DFT results

Task: estimate the r2SCAN result for ScHf2TaO8 (space group I-4).
Answer: electron effective mass 1.77 m_e

Task: estimate the PBEsol result for CaTlGaN2 (space group Cm).
Answer: electron effective mass 0.12 m_e

Q: What does PBE give for gallium phosphide (remark: doubtful)?
A: The electron effective mass is 0.10 m_e.
Measurements on it find an electron mass of 0.25 m_e (n-type, cyclotron mass, B along [100], pulsed-field cyclotron resonance).

Q: What does PBE give for Al1 Ga1 In2 N4 (space group Cm) (+0.75% uniaxial deformation along [100])?
A: The electron effective mass is 0.10 m_e.

Q: What does r2SCAN give for B3 beryllium sulfide (-1% uniaxial deformation along [001])?
A: The electron effective mass is 0.37 m_e.

Q: What does PBEsol give for Ba1 O6 Pb1 Ti2 (space group Amm2)?
A: The electron effective mass is 0.75 m_e.

Task: estimate the mBJ result for Y2ScGaN4 (space group R-3m) (-3% uniaxial strain along [1-100]) (remark: doubtful).
Answer: electron effective mass 0.46 m_e

Task: estimate the PBE result for Ge3 N8 Sn3 (space group R-3m) (remark: doubtful: the gap is so narrow that the bands may be inverted).
Answer: electron effective mass 0.11 m_e

Q: What does PBEsol give for Br2 Cs1 Ge1 I1 (space group Amm2)?
A: The electron effective mass is 0.08 m_e.

Q: What does PBE+D3(BJ) give for Ga1 In3 S1 Se3 (space group P3m1) (+1.6% uniaxial deformation along [11-20])?
A: The electron effective mass is 0.07 m_e.

Q: What does PBEsol+D3(BJ) give for Mg1 O5 Zn4 (space group R3m) (+1% (0001) biaxial strain)?
A: The electron effective mass is 0.17 m_e.

Task: estimate the PBE result for Al4 Mg1 O8 Zn1 (space group Cm) (+1.5% (001) biaxial strain).
Answer: electron effective mass 0.34 m_e

Q: What does optB86b-vdW give for Ca1 O6 Sr1 Ti2 (space group P4/mmm)?
A: The electron effective mass is 0.56 m_e.

Task: estimate the PBEsol result for O9 Sr3 Ti2 Zr1 (space group P-3m1) (shear strain of +2.25% between the [11-20] and [0001] directions).
Answer: electron effective mass 0.59 m_e

Task: estimate the RPBE result for lutetium tantalate (space group Pc).
Answer: electron effective mass 1.76 m_e

Q: What does optB86b-vdW give for m-hafnium oxide (-1.5% (100) biaxial strain)?
A: The electron effective mass is 1.57 m_e.

Task: estimate the mBJ result for Al1 Na1 O4 Si1 (space group P63).
Answer: electron effective mass 0.59 m_e

Q: What does PBE+D3 give for Ca1 O2 Sr1 (space group P-6m2) (+2% strain along the [1-100] axis, no transverse cell relaxation) (remark: doubtful)?
A: The electron effective mass is 0.74 m_e.

Task: estimate the PBEsol result for Mg1 Se2 Zn1 (space group R-3m) (+2% uniaxial deformation along [0001]).
Answer: electron effective mass 0.21 m_e

Task: estimate the PBEsol+D3(BJ) result for In4 S1 Se3 (space group P3m1).
Answer: electron effective mass 0.09 m_e

Q: What does PBEsol give for InSbOF5 (space group C2/m) (+4.5% shear strain between [001] and [010])?
A: The electron effective mass is 0.39 m_e.

Task: estimate the LDA result for Pt1 S4 Sn1 (space group C2/m) (+3% biaxial strain parallel to (001), zero out-of-plane strain).
Answer: electron effective mass 0.42 m_e

Q: What does r2SCAN give for Cd1 Mg2 Te5 Zn2 (space group Imm2)?
A: The electron effective mass is 0.15 m_e.

Task: estimate the PBE result for Mg2 Se2 Te3 Zn3 (space group R3m).
Answer: electron effective mass 0.12 m_e

Task: estimate the PBE result for BiPTa2O4S4 (space group Cm).
Answer: electron effective mass 0.88 m_e

Task: estimate the r2SCAN result for Cl4 Cs3 La3 Si2 (space group Cc) (remark: doubtful).
Answer: electron effective mass 3.37 m_e

Task: estimate the LDA result for Ba2 La1 O6 Sb1 (space group R-3) (+2% (0001) biaxial strain).
Answer: electron effective mass 0.68 m_e

Q: What does PBEsol give for GeSiO4 (space group C2) (+1.5% biaxial strain in the (001) plane, other dimensions held)?
A: The electron effective mass is 0.65 m_e.

Task: estimate the rev-vdW-DF2 result for Al1 B2 N3 (space group Cm) (+2.4% (001) biaxial strain).
Answer: electron effective mass 2.14 m_e

Task: estimate the PBE result for Ge1 O8 Si2 Zr1 (space group P3) (at 8 GPa).
Answer: electron effective mass 0.64 m_e

Q: What does GLLB-SC give for TiMoN2O2 (space group C2/m) (remark: doubtful)?
A: The electron effective mass is 1.27 m_e.

Q: What does revPBE+D3(BJ) give for lanthanum lutetium oxide (space group R-3c) (at 12 GPa)?
A: The electron effective mass is 0.64 m_e.